Calculated properties

Sc_Ga at an a-type edge threading dislocation in gallium nitride (GaN) [P6₃mc] (Burgers vector 1/3⟨11-20⟩, line along [0001], glide plane (1-100), core structure: 5/7 ring, one defect per 10.4 Å of line) was studied in r2SCAN, where its dNN(Sc) at the dislocation core, q = 0 equals 2.09 Å, its Löwdin atomic charge of Sc at the dislocation core (defect charge state 0) equals 1.29 e, its separation between the most favourable binding site and the centre of the dislocation core in charge state 0 equals 3.7 Å and its excess Voronoi volume of its most stable site in the clean dislocation core, for charge state 0 equals 14.3 %.